First-principles data

Q: What does transition-state theory on ωB97M-V//r2SCAN+rVV10 give for the reaction [C2H5O]* + Hf(MeCp)2Me(OMe) → Me* + [C2H5O]Hf(MeCp)2(OMe) (Hf(MeCp)2Me(OMe) = methoxo(methyl)bis(methylcyclopentadienyl)hafnium) at a full inhibitor layer of ethanol (bound by EtOH + OH* → C2H5O* + H2O; 5.9 per nm²), less one molecule per cell, on a-HfO2 slab with 6.7 surface OH per nm² (1.19 nm² periodic slab, gas held at 10 Pa) (remark: not checked against measurements; from a constrained structure, not a true saddle; one patch of a glass that a learned potential made; with estimated vibrations)?
A: The log10 of the rate constant of the reaction from the adsorbed state in s⁻¹ (250 °C) is -15.1.

Q: What does r2SCAN+rVV10 give for the reaction [C3H3N2]* + Ru(tmm)(CO)3 → [C3H3N2]Ru(tmm)(CO)2* + CO (Ru(tmm)(CO)3 = tricarbonyl(trimethylenemethane)ruthenium) at a full inhibitor layer of imidazole (bound by imidazole → C3H3N2* + ½ H2; 6.1 per nm²), less one molecule per cell, on clean (111) facet of Cu (in-plane cell area 1.48 nm²) (remark: not checked against measurements)?
A: The reaction energy (from the separated reactants to the adsorbed products) is 0.67 eV.

Task: estimate the r2SCAN+rVV10 result for tetrakis(dimethylamido)hafnium adsorbed on a full inhibitor layer of 1,2-ethanedithiol (bound by ethanedithiol + NH2* → C2H5S2* + NH3; 3.4 per nm²), less one molecule per cell, on amorphous Si3N4 film surface with NH2 and NH site densities of 4.3 and 4.3 nm⁻², respectively (in-plane cell area 1.16 nm²) (remark: one patch of a glass that a learned potential made; the reference layer relaxed to a lower form; the slab has a lower form).
Answer: shortest distance from the molecule's Hf to an inhibitor's S 3.00 Å, height of the precursor's Hf above the undisturbed layer's top heavy atom 1.3 Å and net Bader charge of the adsorbed molecule -0.01 e

Q: What does transition-state theory on r2SCAN+rVV10 give for the reaction [C4H9S]* + Hf(NMe2)4 → NMe2* + [C4H9S]Hf(NMe2)3 (Hf(NMe2)4 = tetrakis(dimethylamido)hafnium) at a full inhibitor layer of butanethiol (bound by BuSH → C4H9S* + ½ H2; 5.3 per nm²) on 0.50 ML O/W(110) in the (2×1) phase (3-fold hollow sites) (1.70 nm² periodic slab, gas held at 10 Pa) (remark: not checked against measurements; an inhibitor lifts off the surface, over an unknown barrier; from a constrained structure, not a true saddle; the final products' energy is unknown; with estimated vibrations)?
A: The log10 of the net rate per site in s⁻¹, ignoring competing reactions (150 °C) is -74.5, the log10 of the net rate per site in s⁻¹, ignoring competing reactions (250 °C) is -61.6 and the log10 of the net rate per site in s⁻¹, ignoring competing reactions (350 °C) is -52.9.